First-principles data

compound  symmetry  method  result
LiS₂Y  I4₁/amd  DFT-HSE06  calculated band gap 2.96 eV
Rb2NaZnF6  Fm-3m  DFT-PBEsol  density 4.134 g/cm³; mean distance to the nearest neighbour 2.189 Å; lattice constant a 8.433 Å; mean distance from the Rb site to its 12 nearest neighbours 2.986 Å